Calculated properties

With r2SCAN meta-GGA, we obtain for the D023 Al3Zr(114) / 7 atomic planes of N-terminated rock-salt TiN(111) / D023 Al3Zr(114) junction (listed from the bottom up, matched at 1:8:1 surface cells, strained by up to 3.6%, close-packed rows parallel, the two leads aligned) (remark: an idealized interface) a net Bader charge per area of the lower Al3Zr of 17.5 e/nm², a net Bader charge per area of the TiN of -35.0 e/nm² and a net Bader charge per area of the upper Al3Zr of 17.5 e/nm².